DFT results

Within PBEsol+SOC, CoNiAuCuN (space group Pmmm, No. 47) is found to have a density of states N(E) averaged over approximately E$_F$ ± 0.4 eV of 0.783 states/eV per atom, a highest spin moment of any atom of 1.152 μ_B and a maximum on-site orbital magnetic moment (absolute value) of 0.050 μ_B. Within DFT-PBEsol, V$_7$Al (space group Cmmm, No. 65) is found to have a density of states N(E) averaged over approximately E$_F$ ± 0.4 eV of 1.217 states/eV per atom. Within MS1, CoAl5 (space group I4/mcm) is found to have a density of states N(E) averaged over approximately E$_F$ ± 0.4 eV of 0.316 states/eV per atom. Within vdW-DF2, $\mathrm{K_{Ba}}$ (3-fold site) in Ba$_4$O$_3$ (space group R$\bar{3}$m, No. 166) (on 1 of 16 sublattice sites) is found to have a density of states N(E) averaged over approximately E$_F$ ± 0.4 eV of 0.421 states/eV per atom. Within TM, $\mathrm{Ta_{W}}$ (site 2 of 2) in TiW$_2$NbO$_8$ (space group Pmm2, No. 25) (on 1 of 4 sublattice sites) is found to have a density of states N(E) averaged over approximately E$_F$ ± 0.4 eV of 0.439 states/eV per atom. Within HISS, Cr3Si (space group Pm-3n) is found to have a density of states N(E) averaged over approximately E$_F$ ± 0.4 eV of 0.443 states/eV per atom. Neutral $\mathrm{Ru_{Co}}$ in RuCoGaSi (space group F$\bar{4}$3m, No. 216) (32-atom supercell) was studied in DFT (LDA), where its density of states N(E) averaged over approximately E$_F$ ± 0.4 eV equals 0.371 states/eV per atom. Within vdW-DF3-opt1, Sc$_7$BiTe$_2$Se$_2$ (space group P1, No. 1) (near pair) is found to have a density of states N(E) averaged over approximately E$_F$ ± 0.4 eV of 0.909 states/eV per atom. $\mathrm{Rh_{Pt}}$ (11-fold site) in diplatinum silicide (space group P31m, No. 157) (on 1 of 18 sublattice sites) was studied in HISS, where its density of states N(E) averaged over approximately E$_F$ ± 0.4 eV equals 0.182 states/eV per atom. Within DFT (LDA), Ge substituting for Si (site 5 of 10) in SnSi5 (space group P3m1) (1 in 30) is found to have a density of states N(E) averaged over approximately E$_F$ ± 0.4 eV of 0.096 states/eV per atom. $\mathrm{Ni_{Rh}}$ (12-fold site) in LaSc$_2$Rh$_9$ (space group C2/m, No. 12) (on 1 of 27 sublattice sites) was studied in N12, where its density of states N(E) averaged over approximately E$_F$ ± 0.4 eV equals 1.026 states/eV per atom. Within DFT-PBEsol, $\mathrm{Hf_{Sc}}$ (16-fold site) in Sc$_3$Pt$_7$Si$_4$ (space group P$\bar{1}$, No. 2) (on 1 of 6 sublattice sites) is found to have a density of states N(E) averaged over approximately E$_F$ ± 0.4 eV of 0.488 states/eV per atom. Within TASK, Mg7Sc (space group I4/mmm) is found to have a density of states N(E) averaged over approximately E$_F$ ± 0.4 eV of 0.448 states/eV per atom. Within DFT (r2SCAN), $\mathrm{Fe_{Co}}$ in Co$_2$PtPdSi$_2$ (space group P4mm, No. 99) (with 12.5% iron) is found to have a density of states N(E) averaged over approximately E$_F$ ± 0.4 eV of 0.573 states/eV per atom, a spin polarization near E$_F$ of -30.75 %, a total magnetic moment per cell of 5.248 μ_B and a highest spin moment of any atom of 2.665 μ_B. Within DFT-PBEsol, neutral $\mathrm{Sn_{Pt}}$ in Ta$_6$PtSn (space group Pm$\bar{3}$, No. 200) (32-atom supercell) is found to have a density of states N(E) averaged over approximately E$_F$ ± 0.4 eV of 1.017 states/eV per atom. Within SCAN+rVV10, $\mathrm{Mn_{Au}}$ in Ca$_2$AuCuP$_2$ (space group P$\bar{6}$m2, No. 187) (on 1 of 4 sublattice sites) is found to have a density of states N(E) averaged over approximately E$_F$ ± 0.4 eV of 0.231 states/eV per atom, a spin polarization near E$_F$ of -30.52 %, a total magnetic moment per cell of 3.558 μ_B and a highest spin moment of any atom of 3.183 μ_B. A neutral Sn-on-In antisite (site 1 of 2) in YIn2SnSe4 (space group P2/m) (32-atom cell) was studied in DFT-PBEsol, where its density of states N(E) averaged over approximately E$_F$ ± 0.4 eV equals 0.276 states/eV per atom. Within DFT-PBEsol, Zn substituting for Mg in BaSrMgIn (space group F-43m) (1 in 8) is found to have a density of states N(E) averaged over approximately E$_F$ ± 0.4 eV of 0.771 states/eV per atom. $\mathrm{In_{Al}}$ in YZn$_2$Al$_2$ (space group I4/mmm, No. 139) (with 25% indium) was studied in DFT (LDA), where its density of states N(E) averaged over approximately E$_F$ ± 0.4 eV equals 0.277 states/eV per atom. Within DFT-PBEsol, neutral $\mathrm{Ti_{Hf}}$ (site 2 of 3) in Hf$_5$TiC$_2$N$_4$ (space group P$\bar{3}$m1, No. 164) (36-atom supercell) is found to have a density of states N(E) averaged over approximately E$_F$ ± 0.4 eV of 0.278 states/eV per atom. Within vdW-DF2, Sr$_6$PtBi$_2$ (space group P$\bar{6}$2m, No. 189) is found to have a density of states N(E) averaged over approximately E$_F$ ± 0.4 eV of 0.597 states/eV per atom. $\mathrm{In_{Pt}}$ in NbPt$_2$ (space group Immm, No. 71) (on 1 of 18 sublattice sites) was studied in DFT (LDA), where its density of states N(E) averaged over approximately E$_F$ ± 0.4 eV equals 0.544 states/eV per atom. $\mathrm{As_{S}}$ in a sheet of tantalum disulphide (on 1 of 24 sublattice sites) was studied in hybrid DFT (HSE06) (remark: doubtful: the cells may differ in a second way, such as a distortion that only some of them made, so their differences needn't come from the stated change), where its density of states N(E) averaged over approximately E$_F$ ± 0.4 eV equals 0.234 states/eV per atom. $\mathrm{Pd_{Ir}}$ (site 1 of 3) in Ru$_5$Ir$_3$AgCu (space group P3m1, No. 156) (with 11.1% palladium) was studied in DFT (r2SCAN), where its density of states N(E) averaged over approximately E$_F$ ± 0.4 eV equals 0.941 states/eV per atom, its spin polarization near E$_F$ equals -0.88 % and its highest spin moment of any atom equals 1.166 μ_B.